Simulation summary

| Formula | Case | Method | ¹³C hyperfine A-tensor eigenvalue closest to zero [MHz] | Middle principal component of the carbon-13 HFC tensor (ordered by magnitude) [MHz] | Largest-magnitude principal component of the carbon-13 HFC tensor [MHz] | Core-polarization contribution to the ¹³C isotropic hyperfine coupling constant [MHz] |
|---|---|---|---|---|---|---|
| 4H-SiC | V_Si–S_C complex, 4H polytype, charge -1, spin 1/2, on the hexagonal site of C and the quasi-cubic site of Si, about C1 symmetry, nucleus: C with 3 Si at 1.79 Å, 3.41 Å from the atom with the most spin | HSE | 4.35 | 4.40 | 14.5 | -3.44 |